Simulation summary

- InGaZnO$_4$ (amorphous, quench rate = 3 K/ps), Ga atom (bonded to 4 O; 2.66 Å from the defect) at interstitial H (charge -1; as H on metal; nearest metals Zn at 1.7 Å, Zn at 1.9 Å, In at 2.2 Å, Ga at 2.7 Å and Ga at 3.1 Å): HSE06 on r²SCAN geometries (remark: such values missed their lab check; a learned potential made the glass; usually not the lowest form at this charge; includes a lasting rearrangement of the glass) quadrupole interaction constant C_Q of the ⁷¹Ga nucleus 12.7 MHz
- the reaction (CH3)3CNH2* → CH3C(CH2)(CH3)NH2* + H* on Mo/N-terminated β-Mo2N(001): harmonic transition-state theory on optB88-vdW//rev-vdW-DF2 (remark: the same calculation in rev-vdW-DF2 missed its lab check on barriers) log10(k$_1$/s⁻¹), forward step, T = 200 °C 5.8, log10(k$_1$/s⁻¹), forward step, T = 300 °C 6.9, log10(k$_1$/s⁻¹), forward step, T = 400 °C 7.7, base-10 logarithm of the per-site reverse rate constant in s⁻¹ at 300 °C and unit coverages 5.2, log10 γ at 300 °C, γ = reaction probability per gas-surface collision 0.0
- a-InGaZnO (In:Ga:Zn = 4:2:3), In atom (bonded to 5 O; 3.25 Å from the defect) at interstitial H (charge +1; as a hydroxyl; nearest metals Zn at 2.2 Å, Zn at 2.6 Å, In at 2.6 Å, In at 2.7 Å and In at 2.8 Å): HSE06 on r²SCAN geometries (remark: such values missed their lab check, which had only other elements; a learned potential made the glass) ¹¹⁵In quadrupolar coupling constant C_Q 181 MHz
- zinc blende GaN co-doped with 16.7% Mg and 16.7% Hf on the cation sites, relaxed lattice parameters and positions (zero stress), one Ga$_{32}$Mg$_8$Hf$_8$N$_{48}$ SQS, no configurational averaging: HSE06 on r²SCAN+rVV10 geometries (remark: this method missed its lab check) calculated VBM–CBM gap (counting any defect levels) 3.1 eV